First-principles data

DFT (PBEsol) gives radium strontium sulfide (RaSrS2) in R-3m an average volume per atom of 30 Å³/atom.